α-cristobalite SiO2(101) surface with 4.9 single silanol groups per nm², band of the O-H stretch of weakly hydrogen-bonded OH bonded to Si (the lower in wavenumber of 2 such; one mode per cell) at the reacting site after the step O-Ru(C5H5)* + H2O + H2O → O-Ru(OH)* + CpH + H2O (earlier: RuCp2 binds at O-H and loses Cp as CpH), 1.6 nm² surface cell
functional: rev-vdW-DF2
remark: such values missed their lab check in r2SCAN+rVV10; the product may have lower forms
vibrational frequency in the harmonic approximation: 3552 cm-1

clean Si(001)-(2×1) surface, band of the scissor of GeH2 bonded to C and Si (mixed with the rock of CH3 bonded to Ge; one mode per cell) at the reacting site after the step GeH3CH3(g) → GeH2CH3* + H* (at the two atoms of one dimer (bare Si and bare Si)), 2.4 nm² surface cell
functional: DFT-PBEsol
remark: the product may have lower forms
vibrational frequency in the harmonic approximation: 833 cm-1